Computed values

- amorphous oxide with a metal composition of In:Ga:Zn = 4:2:3, O atom (bonded to 2 In and 2 Ga at 1.84 to 2.41 Å), defect-free, quenched sample 6: r2SCAN (remark: such values missed their lab check; a learned potential made the glass) nuclear quadrupole coupling constant C_Q of ¹⁷O 2.46 MHz, η (EFG) 0.69
- a-InGaZnO₄ (cooling rate 3 K/ps), O atom (bonded to 2 In, 1 Ga and 1 Zn; 3.38 Å from the defect) at an O vacancy (charge 0; the missing O was bonded to 3 In; nearest metals In at 1.7 Å, In at 2.1 Å, In at 2.4 Å, Ga at 2.9 Å and Ga at 3.5 Å): LAK on r2SCAN geometries (remark: such values missed their lab check; a learned potential made the glass) nuclear quadrupole coupling constant C_Q of ¹⁷O -1.67 MHz
- amorphous In-Ga-Zn oxide (In:Ga:Zn = 3:1:1), O atom (bonded to 4 In; 2.37 Å from the defect) at an O vacancy holding one H (charge +1; as H on metal; the missing O was bonded to 2 In and 1 Zn; nearest metals In at 1.8 Å, Zn at 1.9 Å, In at 2.1 Å, In at 3.3 Å and Zn at 3.4 Å): HSE06 on r2SCAN geometries (remark: such values missed their lab check; a learned potential made the glass; includes a lasting rearrangement of the glass) nuclear quadrupole coupling constant C_Q of ¹⁷O 1.85 MHz
- amorphous InZnO_x (In/Zn = 1/1), O atom (bonded to 3 In and 1 Zn; 2.70 Å from the defect) at an O vacancy holding one H (charge +1; as H on metal; the missing O was bonded to 3 In and 1 Zn; nearest metals Zn at 2.0 Å, In at 2.2 Å, In at 2.2 Å, In at 2.7 Å and Zn at 3.3 Å): HSE06 on r2SCAN geometries (remark: such values missed their lab check; a learned potential made the glass; the sign means little, as η is near 1) nuclear quadrupole coupling constant C_Q of ¹⁷O -1.56 MHz
- amorphous InGaO_x (In/Ga = 1/1), O atom (bonded to 2 In and 2 Ga; 3.54 Å from the defect) at an O vacancy holding one H (charge -1; as H on metal; the missing O was bonded to 3 In and 1 Ga; nearest metals In at 2.0 Å, Ga at 2.1 Å, In at 2.2 Å, In at 2.4 Å and Ga at 3.2 Å): r2SCAN (remark: such values missed their lab check; a learned potential made the glass; it may ionize in a larger cell; metals trap two of the electrons, and in HSE06 such forms are almost never as stable as charge +1) nuclear quadrupole coupling constant C_Q of ¹⁷O 3.56 MHz, η (EFG) 0.65
- amorphous oxide with a metal composition of In:Ga:Zn = 2:2:1, O atom (bonded to 2 In and 1 Ga; 3.53 Å from the defect) at interstitial H (charge +1; as a hydroxyl; nearest metals Ga at 2.5 Å, Ga at 2.5 Å, In at 2.6 Å, Ga at 2.7 Å and In at 3.1 Å): HSE06 on r2SCAN geometries (remark: such values missed their lab check; a learned potential made the glass; the sign means little, as η is near 1) nuclear quadrupole coupling constant C_Q of ¹⁷O 4.54 MHz
- amorphous oxide with a metal composition of In:Ga:Zn = 4:1:1, O atom (bonded to 2 In, 1 Ga and 1 Zn; 3.59 Å from the defect) at interstitial H (charge +1; as a hydroxyl; nearest metals Ga at 2.4 Å, In at 2.6 Å, In at 2.6 Å, In at 2.9 Å and Ga at 3.2 Å): r2SCAN (remark: such values missed their lab check; a learned potential made the glass) nuclear quadrupole coupling constant C_Q of ¹⁷O 1.87 MHz, η (EFG) 0.06
- amorphous oxide with a metal composition of In:Ga:Zn = 3:1:2, O atom (bonded to 2 In and 2 Zn; 3.65 Å from the defect) at an O vacancy (charge +2; the missing O was bonded to 3 In and 1 Ga; nearest metals Ga at 2.2 Å, In at 2.3 Å, In at 2.4 Å, In at 2.5 Å and Zn at 3.2 Å): r2SCAN (remark: such values missed their lab check; a learned potential made the glass) nuclear quadrupole coupling constant C_Q of ¹⁷O 2.55 MHz, η (EFG) 0.67
- amorphous In-Ga-Zn oxide (In:Ga:Zn = 10:1:1), O atom (bonded to 3 In and 1 Ga; 2.79 Å from the defect) at an O vacancy holding one H (charge -1; as H on metal; the missing O was bonded to 2 In and 1 Ga; nearest metals Ga at 2.0 Å, In at 2.7 Å, In at 3.0 Å, In at 3.1 Å and In at 3.4 Å): r2SCAN (remark: such values missed their lab check; a learned potential made the glass; it may ionize in a larger cell; metals trap two of the electrons, and in HSE06 such forms are almost never as stable as charge +1; includes a lasting rearrangement of the glass) nuclear quadrupole coupling constant C_Q of ¹⁷O -1.97 MHz, η (EFG) 0.68
- amorphous In-Zn oxide (In:Zn = 1:3), O atom (bonded to 4 In; 3.55 Å from the defect) at interstitial H (charge +1; as a hydroxyl; nearest metals Zn at 2.1 Å, Zn at 2.4 Å, In at 2.6 Å, In at 2.7 Å and Zn at 2.7 Å): HSE06 on r2SCAN geometries (remark: such values missed their lab check; a learned potential made the glass; includes a lasting rearrangement of the glass) nuclear quadrupole coupling constant C_Q of ¹⁷O -2.34 MHz
- amorphous oxide with a metal composition of In:Ga:Zn = 1:1:2, O atom (bonded to 2 Ga and 1 Zn; to 1 In, 2 Ga and 1 Zn without the defect; 2.57 Å from the defect) at interstitial H (charge +1; as a hydroxyl; nearest metals Zn at 2.3 Å, Zn at 2.6 Å, Zn at 2.6 Å, In at 2.7 Å and In at 2.8 Å): LAK on r2SCAN geometries (remark: such values missed their lab check; a learned potential made the glass) nuclear quadrupole coupling constant C_Q of ¹⁷O 4.18 MHz
- amorphous oxide with a metal composition of In:Ga:Zn = 2:1:1, O atom (neighbours Ga at 1.87 Å (which has 4 O), Ga at 1.99 Å (4 O), Zn at 2.06 Å (4 O), Zn at 2.12 Å (4 O); 2.55 Å from the defect) at an O vacancy holding one H (charge +1; as H on metal; the missing O was bonded to 2 In, 1 Ga and 1 Zn; nearest metals In at 2.1 Å, Zn at 2.2 Å, In at 2.2 Å, Ga at 2.5 Å and Zn at 3.0 Å): LAK on r2SCAN geometries (remark: such values missed their lab check; a learned potential made the glass) nuclear quadrupole coupling constant C_Q of ¹⁷O -2.88 MHz, η (EFG) 0.64
- amorphous InGaO_x (In/Ga = 3/1), O atom (bonded to 1 In and 2 Ga; 3.28 Å from the defect) at interstitial H (charge -1; as a hydroxyl; nearest metals In at 2.6 Å, In at 2.6 Å, In at 2.7 Å, Ga at 2.8 Å and Ga at 2.9 Å): r2SCAN (remark: such values missed their lab check; a learned potential made the glass; it may ionize in a larger cell; metals trap two of the electrons, and in HSE06 such forms are almost never as stable as charge +1) nuclear quadrupole coupling constant C_Q of ¹⁷O 5.71 MHz, η (EFG) 0.45
- amorphous In₂O₃ (a-In₂O₃), O atom (bonded to 4 In at 2.08 to 2.25 Å), defect-free, quenched sample 4: LAK on r2SCAN geometries (remark: such values missed their lab check; a learned potential made the glass) nuclear quadrupole coupling constant C_Q of ¹⁷O -2.33 MHz
- amorphous In-Ga-Zn oxide (In:Ga:Zn = 5:1:6), O atom (bonded to 1 In, 1 Ga and 1 Zn; 3.51 Å from the defect) at an O vacancy holding one H (charge +1; as H on metal; the missing O was bonded to 1 In, 1 Ga and 1 Zn; nearest metals Ga at 1.8 Å, In at 2.0 Å, Zn at 2.8 Å, In at 3.4 Å and Zn at 3.7 Å): r2SCAN (remark: such values missed their lab check; a learned potential made the glass) nuclear quadrupole coupling constant C_Q of ¹⁷O 4.19 MHz, η (EFG) 0.54
- amorphous oxide with a metal composition of In:Ga:Zn = 1:2:1, O atom (of a hydroxyl; neighbours Ga at 1.93 Å (which has 5 O), In at 2.33 Å (4 O); H at 0.975 Å; 0.98 Å from the defect) at interstitial H (charge -1; as a hydroxyl; nearest metals Ga at 2.5 Å, Ga at 2.6 Å, Zn at 2.6 Å, In at 2.8 Å and Ga at 2.8 Å): r2SCAN (remark: such values missed their lab check; a learned potential made the glass; it may ionize in a larger cell; metals trap two of the electrons, and in HSE06 such forms are almost never as stable as charge +1) nuclear quadrupole coupling constant C_Q of ¹⁷O -6.08 MHz, η (EFG) 0.49